r²SCAN predicts that an O atom (bonded to 2 In, 1 Ga and 1 Zn; 3.92 Å from the defect) at interstitial H (charge +1; as a hydroxyl; nearest metals In at 2.4 Å, Zn at 2.5 Å, Zn at 2.6 Å, In at 2.6 Å and Ga at 2.7 Å) in non-crystalline InGaZnO4 (remark: such values missed their lab check; a learned potential made the glass) has a NQCC C_Q for ¹⁷O of -2.51 MHz and a η (EFG) of 0.69.